Simulation summary

DFT-LDA run on SeBr (Aea2), at 6 GPa finished: calculated lowest direct bandgap = 1.090 eV
r2SCAN meta-GGA run on ordered In0.25Ga0.5Al0.25Sb (R3m, No. 160), biaxially strained by +3% in the (0001) plane, cell otherwise fixed finished: strain energy = 19.51 meV atom⁻¹, mean in-plane normal stress in the tension-positive convention = 3.223 GPa
PET-OMAD-S (machine-learned potential) run on LiAgIn2S4 (I-4, No. 82) finished: mean atomic volume = 23 Å³/atom
r2SCAN+D3(BJ) run on ZrBr3 (P63/mcm), +1.6% biaxial strain in the (11-20) plane finished: mean atomic volume = 32 Å³/atom
revPBE+D3(BJ) run on ordered ZnGe0.5Si0.5N2 (Pc, No. 7), +3% (010) biaxial strain finished: me* = 0.25 m₀
DFT (PBEsol) run on rock-salt yttrium monosulfide, P = 1 GPa finished: density of states within about 0.2 eV of the Fermi energy = 0.432 states/eV per atom, mean Fermi velocity ⟨vF⟩ = 9.111 10⁵ m/s, direction-averaged ωp = 7.014 eV, directionally averaged resistivity–mean free path product = 9.689 10⁻¹⁶ Ω m²
PBE+D3(BJ) run on WPtS4 (P-6m2, No. 187), -2% (0001) biaxial strain finished: ε⊥ (normal to the (0001) plane) = 1.324 %
r2SCAN meta-GGA run on Hf2Ag (I4/mmm) finished: density of states within about 0.2 eV of the Fermi energy = 0.354 states/eV per atom, mean Fermi velocity ⟨vF⟩ = 5.024 10⁵ m/s
DFT-LDA run on ordered YSc0.5Al0.5N2 (P2/m, No. 10) (remark: doubtful: the gap is so narrow that the bands may be crossed or inverted) finished: calculated band gap Eg = 0.1 eV
GW (G0W0@PBE) run on titanium dioxide (TiO2) (P4_2/mnm, No. 136), with the lattice vectors of GeO2 finished: calculated band gap Eg = 3.4 eV [expt.: unstrained TiO2 (rutile, P42/mnm): band gap 3.05 eV (298 K)]
r2SCAN meta-GGA run on titanium disilicide (TiSi2) (Fm-3m, No. 225) (remark: without LO-TO splitting) finished: highest Γ-point phonon frequency = 314 cm^-1
DFT (PBE) run on ordered GeZr0.5Ti0.5O3 (I4mm, No. 107) finished: calculated band gap Eg = 1.7 eV
DFT-LDA run on Ga5AlP6 (P3m1), +1% uniaxial strain along [1-100] finished: me* = 0.16 m₀
r2SCAN meta-GGA run on Fe3Co5Pt8 (Amm2, No. 38) finished: total magnetic moment per atom = 1.4 μ_B/atom
DFT-LDA run on LiTi3S6 (P-3m1, No. 164) finished: density of states within about 0.2 eV of the Fermi energy = 0.363 states/eV per atom
DFT (PBE) run on Pb5STe4 (I4/mmm) finished: me* = 0.19 m₀
DFT (PBE) run on B6N5P (Cm, No. 8), -1.2% (001) biaxial strain (remark: doubtful) finished: hole eff. mass (directional harmonic avg.) = 0.326 m₀
MACE-MPA-0 (machine-learned potential) run on double perovskite Ba2LuSbO6 finished: mean atomic volume = 15 Å³/atom
LDA+U run on CaMgZn4As4 (P2/m, No. 10), -3.6% (001) biaxial strain finished: strain energy = 24.14 meV atom⁻¹, mean in-plane normal stress in the tension-positive convention = -5.832 GPa
MACE-MPA-0 (machine-learned potential) run on Mg2Tl3As3 (P4mm, No. 99) (remark: doubtful: it relaxed to a cell whose proportions differ from the given one's by over 8%) finished: formation energy per atom = 0.0 eV atom⁻¹
PET-OMAD-S+D3(BJ) (machine-learned potential) run on LiScS2 (R-3m, No. 166) (remark: without LO-TO splitting) finished: highest Γ-point phonon frequency = 377 cm^-1
DFT (PBEsol) run on ordered Sc0.75Al0.25N (Pm, No. 6), with the lattice vectors of In3AlN4 (remark: doubtful) finished: hole eff. mass (directional harmonic avg.) = 2.494 m₀
HSE06@PBE run on MgSn5O6 (P4mm, No. 99), -1.2% (001) biaxial strain finished: calculated lowest direct bandgap = 2.078 eV
WC run on ordered Co2Hf0.5Zr0.5Si2 (C2/m, No. 12) finished: density of states within about 0.2 eV of the Fermi energy = 0.532 states/eV per atom
PBE+D3(BJ) run on Bi2Te2Se (R-3m), -1.5% biaxial strain in the (0001) plane finished: wavenumber of the lowest-lying optical phonon at the Brillouin zone centre (negative if imaginary) = 42.12 cm^-1
DFT (PBEsol) run on ordered ZnSi0.5Ge0.5As2 (Pc, No. 7) finished: me* = 0.25 m₀
HSE06 hybrid DFT run on La2GeSiO7 (Cm, No. 8), with the lattice vectors of In2GeSiO7 finished: calculated lowest direct bandgap = 6.208 eV
GFN1-xTB (tight binding) run on ruthenium dioxide (RuO2) (P4_2/mnm, No. 136) finished: isotropic shear modulus μ (Hill approximation) = 69.40 GPa, Young's modulus (Voigt–Reuss–Hill average) = 183.5 GPa, single-crystal elastic constant C11 = 226.5 GPa, single-crystal elastic constant C12 = 148.9 GPa, single-crystal elastic constant C13 = 119.4 GPa, single-crystal elastic constant C33 = 330.8 GPa
r2SCAN+rVV10 run on GaSbBr (P-3m1, No. 164), with the lattice vectors of GaSbI finished: calculated band gap Eg = 0.0 eV
r2SCAN+rVV10 run on Pb2NiN2 (I4/mmm) finished: density of states within about 0.2 eV of the Fermi energy = 0.669 states/eV per atom
DFT (PBEsol) run on Sr3Mn2O7 (I4/mmm, No. 139) finished: maximum spin magnetic moment on a single atom = 2.587 μ_B
PET-OMAD-S (machine-learned potential) run on Li2AuCuCd4 (R3m, No. 160) finished: formation energy per atom = -0.2 eV atom⁻¹